Simulation summary

triclinic Cs2As6Te [P-1]
functional: r²SCAN+rVV10
magnetic moment per atom: 0.0 μ_B/atom